Relaxed structures from a DFT study of Ge on As's site at the As core of the Lomer edge dislocation in GaAs (F-43m)

They can include metastable forms and reference structures, such as a clean host or a free molecule. Learned potentials proposed many of the starting structures, and made any amorphous part.

The defect in the dipole's cell (As279Ga280Ge, charge +1), relaxed in r2SCAN:
560
Lattice="19.9079 -20.1493 -2.0116 19.9108 20.1493 1.9971 0 0 16.0337" pbc="T T T"
Ga 19.951 -18.001 -0.01
As 22.044 -16.564 -0.012
As 18.075 -16.505 -0.011
Ga 24.443 -12.284 -0.013
Ga 20.452 -12.248 -0.012
Ga 16.554 -12.139 -0.01
Ga 12.635 -11.975 -0.007
As 26.515 -10.885 -0.012
As 18.539 -10.752 -0.011
As 22.462 -10.813 -0.012
As 10.617 -10.668 -0.005
As 14.642 -10.674 -0.01
Ga 8.62 -6.672 0
Ga 12.602 -6.673 -0.009
Ga 16.509 -6.562 -0.01
Ga 20.377 -6.476 -0.01
Ga 24.385 -6.461 -0.011
Ga 28.518 -6.341 -0.011
Ga 32.535 -6.341 -0.011
As 10.615 -5.364 -0.004
As 6.716 -5.224 -0.001
As 14.51 -5.223 -0.006
As 18.362 -5.034 -0.008
As 22.318 -5.025 -0.009
As 26.354 -4.983 -0.011
As 34.697 -4.983 -0.012
Ge 30.526 -4.867 -0.011
Ga 9.39 -1.243 -0.011
Ga 11.824 -1.245 0.004
Ga 5.544 -0.822 -0.002
Ga 15.675 -0.822 -0.006
Ga 1.534 -0.74 -0.002
Ga 19.694 -0.741 -0.006
Ga 23.733 -0.698 -0.008
Ga 37.319 -0.696 -0.015
Ga 27.818 -0.636 -0.011
Ga 33.237 -0.635 -0.013
As 19.551 -19.4 1.994
Ga 18.297 -15.093 1.993
Ga 22.264 -15.142 1.992
As 20.333 -13.671 1.992
As 24.351 -13.741 1.991
As 16.478 -13.514 1.994
Ga 18.545 -9.359 1.994
Ga 22.47 -9.366 1.992
Ga 26.514 -9.395 1.997
Ga 30.525 -9.39 1.994
Ga 10.615 -9.327 1.999
Ga 14.638 -9.329 1.994
As 8.604 -8.013 2.004
As 12.629 -8.014 1.996
As 16.588 -7.93 1.995
As 20.481 -7.899 1.994
As 24.473 -7.929 1.991
As 28.505 -7.879 1.982
Ga 10.604 -4.034 2
Ga 6.829 -3.863 2.005
Ga 14.387 -3.862 1.996
Ga 18.166 -3.624 1.996
Ga 22.138 -3.594 1.994
Ga 26.23 -3.519 1.984
Ga 34.824 -3.518 1.982
Ga 30.527 -3.402 1.952
As 8.781 -2.519 1.993
As 12.436 -2.52 2.01
As 5.108 -2.213 2.002
As 16.114 -2.212 2
As 20.051 -2.144 1.998
As 24.06 -2.114 1.996
As 36.99 -2.114 1.989
As 28.22 -2.018 2.002
As 32.832 -2.018 1.999
Ga 8.185 1.907 1.997
Ga 13.033 1.905 2.005
Ga 4.056 2.099 2
Ga 17.17 2.095 2.001
Ga 21.189 2.145 1.999
Ga 25.128 2.207 1.996
Ga 35.927 2.209 1.986
Ga 28.796 2.677 1.991
Ga 32.26 2.679 1.99
As 10.613 3.103 2.001
As 6.243 3.463 1.997
As 14.984 3.457 2.006
As 19.094 3.58 2.003
As 23.068 3.641 2
As 26.773 3.934 1.995
As 34.282 3.936 1.99
As 30.527 4.28 1.991
Ga 8.606 7.723 2
Ga 12.627 7.723 2.001
Ga 16.696 7.861 2.003
Ga 20.689 7.897 2.002
Ga 24.588 8.008 1.998
Ga 28.509 8.174 1.994
As 10.617 9.246 2.001
As 14.626 9.262 2.001
As 18.678 9.331 2.002
As 22.602 9.394 2
As 26.502 9.475 1.998
Ga 24.629 13.585 1.999
Ga 16.758 13.687 2
Ga 20.763 13.672 1.999
As 18.823 15.123 1.998
As 22.776 15.112 1.997
Ga 19.949 -18.002 3.998
As 22.044 -16.565 3.996
As 18.075 -16.505 3.998
Ga 24.44 -12.288 3.997
Ga 20.451 -12.249 3.996
Ga 16.554 -12.139 3.998
Ga 12.635 -11.975 4.001
As 26.512 -10.891 3.998
As 18.539 -10.752 3.998
As 22.461 -10.813 3.996
As 10.617 -10.668 4.003
As 14.642 -10.673 3.998
Ga 8.619 -6.671 4.008
Ga 12.603 -6.672 3.999
Ga 16.512 -6.561 3.999
Ga 20.385 -6.476 3.998
Ga 24.395 -6.469 3.995
Ga 28.484 -6.385 3.989
Ga 32.569 -6.385 3.988
As 10.615 -5.365 4.004
As 6.714 -5.224 4.007
As 14.512 -5.223 4.002
As 18.368 -5.035 4
As 22.329 -5.026 3.998
As 26.367 -4.975 3.993
As 34.685 -4.976 3.991
As 30.527 -4.849 4.001
Ga 9.39 -1.243 3.998
Ga 11.824 -1.245 4.013
Ga 5.544 -0.823 4.006
Ga 15.676 -0.822 4.003
Ga 1.534 -0.741 4.006
Ga 19.695 -0.741 4.002
Ga 23.734 -0.699 3.999
Ga 37.319 -0.697 3.992
Ga 27.81 -0.623 3.991
Ga 33.245 -0.622 3.987
As 7.742 0.523 4
As 13.481 0.519 4.011
As 3.671 0.696 4.004
As 17.556 0.693 4.006
As 21.589 0.748 4.003
As 25.619 0.828 4.004
As 35.434 0.83 3.995
As 29.284 1.342 3.997
As 31.773 1.344 3.996
Ga 10.615 4.635 4.005
Ga 6.409 4.909 4.002
Ga 14.818 4.905 4.008
Ga 18.874 5.003 4.006
Ga 22.845 5.054 4.004
Ga 26.68 5.305 3.999
Ga 34.375 5.307 3.993
Ga 30.528 5.578 3.995
As 8.583 6.211 4.003
As 12.647 6.21 4.005
As 16.788 6.403 4.008
As 20.808 6.473 4.007
As 24.665 6.633 4.003
As 28.518 6.841 3.998
As 32.537 6.842 3.994
Ga 14.628 10.754 4.01
Ga 18.671 10.78 4.006
Ga 22.596 10.787 4.005
Ga 26.503 10.82 4.002
As 16.669 12.218 4.002
As 20.659 12.247 4.003
As 24.553 12.217 4.003
As 12.637 12.269 3.994
Ga 22.969 16.524 4.002
Ga 19.004 16.555 4.001
As 21.087 18.005 4
As 19.547 -19.401 6.002
Ga 18.298 -15.091 6.002
Ga 22.262 -15.143 6.001
As 20.333 -13.67 6
As 24.349 -13.743 6
As 16.478 -13.514 6.003
Ga 18.545 -9.359 6.002
Ga 22.469 -9.368 6
Ga 26.51 -9.398 6.001
Ga 10.615 -9.327 6.007
Ga 14.638 -9.329 6.002
As 8.604 -8.013 6.012
As 12.629 -8.013 6.004
As 16.588 -7.93 6.003
As 20.483 -7.899 6.002
As 24.473 -7.93 6
As 28.514 -7.88 5.999
Ga 10.604 -4.034 6.008
Ga 6.828 -3.863 6.013
Ga 14.388 -3.862 6.005
Ga 18.169 -3.625 6.004
Ga 22.143 -3.596 6.003
Ga 26.234 -3.525 5.998
Ga 34.819 -3.525 5.996
Ga 30.528 -3.378 6.001
As 8.781 -2.519 6.001
As 12.436 -2.52 6.018
As 5.106 -2.214 6.01
As 16.116 -2.213 6.008
As 20.056 -2.145 6.006
As 24.067 -2.115 6.003
As 36.983 -2.115 5.997
As 28.227 -2.021 5.999
As 32.826 -2.02 5.996
Ga 8.185 1.907 6.006
Ga 13.034 1.904 6.013
Ga 4.055 2.098 6.009
Ga 17.171 2.095 6.01
Ga 21.191 2.145 6.007
Ga 25.128 2.208 6.007
Ga 35.927 2.211 5.998
Ga 28.795 2.68 5.999
Ga 32.26 2.682 5.998
As 10.613 3.102 6.009
As 6.242 3.462 6.005
As 14.985 3.456 6.014
As 19.095 3.579 6.011
As 23.067 3.641 6.01
As 26.772 3.936 6.004
As 34.283 3.938 5.999
As 30.527 4.281 6.001
Ga 8.604 7.718 6.009
Ga 12.628 7.718 6.01
Ga 16.699 7.858 6.013
Ga 20.689 7.896 6.01
Ga 24.589 8.009 6.007
Ga 28.509 8.174 6.002
As 10.617 9.24 6.006
As 14.628 9.256 6.011
As 18.679 9.33 6.01
As 22.603 9.394 6.009
As 26.502 9.475 6.006
Ga 24.625 13.585 6.007
Ga 16.749 13.68 6.005
Ga 20.756 13.671 6.007
As 18.812 15.122 6.005
As 22.771 15.111 6.005
Ga 19.949 -18.003 8.007
As 22.043 -16.566 8.004
As 18.075 -16.505 8.005
Ga 24.44 -12.287 8.004
Ga 20.451 -12.249 8.005
Ga 16.554 -12.139 8.007
Ga 12.635 -11.975 8.01
As 26.515 -10.888 8.005
As 18.539 -10.751 8.006
As 22.462 -10.813 8.005
As 10.617 -10.668 8.012
As 14.642 -10.673 8.007
Ga 8.619 -6.671 8.016
Ga 12.603 -6.672 8.007
Ga 16.512 -6.561 8.007
Ga 20.385 -6.477 8.007
Ga 24.393 -6.471 8.006
Ga 28.476 -6.386 8.006
Ga 32.577 -6.387 8.006
As 10.615 -5.365 8.013
As 6.713 -5.224 8.015
As 14.513 -5.223 8.011
As 18.369 -5.035 8.009
As 22.33 -5.026 8.008
As 26.366 -4.976 8.006
As 34.686 -4.977 8.005
As 30.526 -4.859 8.005
Ga 9.389 -1.243 8.006
Ga 11.824 -1.245 8.021
Ga 5.542 -0.823 8.015
Ga 15.677 -0.823 8.011
Ga 1.53 -0.742 8.015
Ga 19.698 -0.742 8.01
Ga 23.739 -0.701 8.009
Ga 37.314 -0.699 8.002
Ga 27.826 -0.628 8.007
Ga 33.228 -0.627 8.003
As 7.741 0.522 8.008
As 13.482 0.518 8.019
As 3.669 0.695 8.012
As 17.558 0.692 8.014
As 21.592 0.747 8.011
As 25.627 0.823 8.01
As 35.426 0.825 8.001
As 29.284 1.344 8.005
As 31.772 1.347 8.004
Ga 10.615 4.633 8.014
Ga 6.408 4.907 8.011
Ga 14.819 4.903 8.017
Ga 18.875 5.002 8.015
Ga 22.844 5.055 8.013
Ga 26.681 5.306 8.008
Ga 34.375 5.308 8.002
Ga 30.528 5.579 8.005
As 8.583 6.209 8.012
As 12.647 6.207 8.014
As 16.789 6.4 8.017
As 20.807 6.474 8.015
As 24.665 6.633 8.011
As 28.518 6.842 8.007
As 32.537 6.843 8.003
Ga 10.618 10.744 8.012
Ga 14.632 10.751 8.013
Ga 18.672 10.778 8.014
Ga 22.595 10.787 8.013
Ga 26.503 10.82 8.011
As 16.669 12.217 8.011
As 20.658 12.247 8.012
As 24.552 12.217 8.011
As 12.629 12.269 8.011
Ga 22.966 16.523 8.01
Ga 18.998 16.553 8.009
As 21.082 18.003 8.007
As 19.55 -19.4 10.011
Ga 18.297 -15.093 10.01
Ga 22.262 -15.143 10.008
As 20.333 -13.671 10.009
As 24.349 -13.743 10.007
As 16.478 -13.514 10.011
Ga 18.545 -9.359 10.01
Ga 22.469 -9.368 10.01
Ga 26.51 -9.398 10.01
Ga 10.615 -9.327 10.016
Ga 14.638 -9.329 10.011
As 8.604 -8.013 10.02
As 12.629 -8.013 10.013
As 16.588 -7.929 10.012
As 20.483 -7.899 10.011
As 24.473 -7.93 10.011
As 28.514 -7.879 10.012
Ga 10.604 -4.034 10.017
Ga 6.828 -3.863 10.021
Ga 14.388 -3.862 10.013
Ga 18.169 -3.625 10.013
Ga 22.143 -3.596 10.013
Ga 26.235 -3.525 10.015
Ga 34.819 -3.525 10.013
Ga 30.528 -3.378 10.01
As 8.781 -2.519 10.01
As 12.436 -2.52 10.026
As 5.106 -2.214 10.018
As 16.116 -2.213 10.016
As 20.056 -2.145 10.015
As 24.067 -2.116 10.014
As 36.983 -2.115 10.007
As 28.227 -2.021 10.014
As 32.826 -2.02 10.011
Ga 8.184 1.906 10.014
Ga 13.034 1.904 10.021
Ga 4.054 2.097 10.017
Ga 17.171 2.094 10.018
Ga 21.191 2.144 10.015
Ga 25.128 2.208 10.013
Ga 35.927 2.21 10.004
Ga 28.796 2.679 10.012
Ga 32.26 2.682 10.01
As 10.613 3.1 10.018
As 6.241 3.461 10.014
As 14.985 3.455 10.022
As 19.096 3.578 10.019
As 23.068 3.641 10.016
As 26.772 3.935 10.011
As 34.283 3.937 10.006
As 30.527 4.281 10.009
Ga 8.604 7.716 10.017
Ga 12.629 7.716 10.018
Ga 16.699 7.858 10.02
Ga 20.689 7.896 10.019
Ga 24.588 8.009 10.016
Ga 28.509 8.174 10.012
As 10.617 9.238 10.017
As 14.626 9.259 10.018
As 18.679 9.331 10.019
As 22.602 9.394 10.017
As 26.502 9.475 10.015
Ga 24.625 13.585 10.016
Ga 16.751 13.677 10.017
Ga 20.755 13.671 10.016
As 18.811 15.122 10.015
As 22.77 15.111 10.014
Ga 19.95 -18.002 12.015
As 22.044 -16.565 12.013
As 18.075 -16.505 12.014
Ga 24.44 -12.288 12.011
Ga 20.451 -12.249 12.013
Ga 16.554 -12.139 12.015
Ga 12.635 -11.975 12.018
As 26.512 -10.891 12.012
As 18.538 -10.752 12.015
As 22.461 -10.814 12.013
As 10.617 -10.668 12.02
As 14.642 -10.674 12.015
Ga 8.619 -6.671 12.025
Ga 12.603 -6.672 12.016
Ga 16.512 -6.561 12.015
Ga 20.385 -6.476 12.016
Ga 24.395 -6.469 12.018
Ga 28.484 -6.384 12.023
Ga 32.569 -6.385 12.023
As 10.615 -5.365 12.021
As 6.714 -5.224 12.024
As 14.512 -5.223 12.019
As 18.368 -5.035 12.017
As 22.329 -5.026 12.018
As 26.367 -4.975 12.02
As 34.684 -4.976 12.018
As 30.526 -4.849 12.011
Ga 9.389 -1.243 12.014
Ga 11.824 -1.245 12.029
Ga 5.544 -0.823 12.023
Ga 15.676 -0.823 12.019
Ga 1.533 -0.741 12.023
Ga 19.695 -0.741 12.019
Ga 23.734 -0.699 12.019
Ga 37.318 -0.698 12.012
Ga 27.81 -0.623 12.023
Ga 33.244 -0.622 12.019
As 7.742 0.523 12.017
As 13.481 0.519 12.028
As 3.671 0.695 12.021
As 17.556 0.693 12.023
As 21.589 0.748 12.02
As 25.619 0.828 12.016
As 35.434 0.83 12.007
As 29.284 1.341 12.014
As 31.773 1.344 12.013
Ga 10.615 4.633 12.021
Ga 6.408 4.907 12.019
Ga 14.819 4.903 12.025
Ga 18.875 5.002 12.023
Ga 22.845 5.053 12.021
Ga 26.68 5.305 12.017
Ga 34.375 5.307 12.011
Ga 30.528 5.577 12.014
As 8.583 6.209 12.021
As 12.647 6.207 12.023
As 16.789 6.4 12.024
As 20.808 6.473 12.023
As 24.665 6.633 12.019
As 28.518 6.841 12.015
As 32.537 6.842 12.011
Ga 10.618 10.744 12.023
Ga 14.633 10.751 12.023
Ga 18.672 10.778 12.023
Ga 22.595 10.787 12.022
Ga 26.502 10.82 12.019
As 16.668 12.217 12.022
As 20.658 12.247 12.021
As 24.552 12.217 12.02
As 12.629 12.269 12.024
Ga 22.966 16.523 12.019
Ga 18.998 16.553 12.02
As 21.082 18.003 12.016
As 19.552 -19.399 14.02
Ga 18.298 -15.092 14.018
Ga 22.264 -15.142 14.017
As 20.333 -13.67 14.017
As 24.351 -13.741 14.016
As 16.478 -13.515 14.02
Ga 18.545 -9.359 14.018
Ga 22.47 -9.366 14.017
Ga 26.514 -9.395 14.013
Ga 30.525 -9.39 14.017
Ga 10.615 -9.327 14.024
Ga 14.638 -9.329 14.019
As 8.604 -8.013 14.029
As 12.629 -8.014 14.021
As 16.588 -7.93 14.02
As 20.481 -7.899 14.02
As 24.473 -7.929 14.021
As 28.505 -7.88 14.029
Ga 10.604 -4.034 14.025
Ga 6.829 -3.863 14.03
Ga 14.387 -3.862 14.021
Ga 18.166 -3.624 14.021
Ga 22.138 -3.594 14.022
Ga 26.23 -3.519 14.029
Ga 34.823 -3.519 14.027
As 8.781 -2.519 14.018
As 12.436 -2.52 14.035
As 5.108 -2.213 14.027
As 16.114 -2.212 14.025
As 20.051 -2.144 14.023
As 24.06 -2.114 14.021
As 36.99 -2.114 14.015
As 28.22 -2.019 14.011
As 32.832 -2.018 14.008
Ga 8.185 1.907 14.023
Ga 13.033 1.905 14.03
Ga 4.055 2.098 14.025
Ga 17.17 2.095 14.026
Ga 21.19 2.145 14.024
Ga 25.128 2.206 14.024
Ga 35.927 2.209 14.015
Ga 28.796 2.677 14.02
Ga 32.26 2.679 14.019
As 10.613 3.102 14.026
As 6.242 3.463 14.022
As 14.984 3.456 14.031
As 19.094 3.579 14.028
As 23.068 3.641 14.026
As 26.773 3.934 14.02
As 34.282 3.936 14.015
As 30.527 4.28 14.018
Ga 8.605 7.718 14.025
Ga 12.628 7.718 14.026
Ga 16.699 7.858 14.027
Ga 20.69 7.896 14.027
Ga 24.589 8.008 14.024
Ga 28.509 8.173 14.019
As 10.617 9.24 14.028
As 14.628 9.256 14.025
As 18.679 9.33 14.028
As 22.603 9.394 14.025
As 26.502 9.475 14.023
Ga 24.625 13.586 14.024
Ga 16.749 13.68 14.028
Ga 20.756 13.671 14.025
As 18.812 15.122 14.024
As 22.771 15.111 14.023
Ga 30.529 -3.401 14.059
As 7.742 0.523 16.025
As 13.48 0.519 16.037
As 3.672 0.696 16.03
As 17.555 0.693 16.031
As 21.588 0.748 16.028
As 25.623 0.823 16.027
As 35.43 0.826 16.018
As 29.283 1.338 16.022
As 31.773 1.339 16.021
Ga 10.615 4.635 16.03
Ga 6.409 4.909 16.027
Ga 14.818 4.905 16.034
Ga 18.874 5.003 16.032
Ga 22.845 5.054 16.029
Ga 26.68 5.305 16.024
Ga 34.375 5.307 16.019
Ga 30.528 5.578 16.021
As 8.583 6.211 16.03
As 12.647 6.21 16.032
As 16.787 6.403 16.034
As 20.807 6.473 16.032
As 24.665 6.633 16.028
As 28.518 6.841 16.024
As 32.537 6.842 16.02
Ga 14.629 10.754 16.026
Ga 18.671 10.78 16.031
Ga 22.596 10.787 16.03
Ga 26.503 10.82 16.027
As 16.669 12.218 16.032
As 20.659 12.247 16.029
As 24.553 12.217 16.028
As 12.637 12.269 16.041
Ga 22.969 16.524 16.027
Ga 19.004 16.555 16.028
As 21.087 18.005 16.025
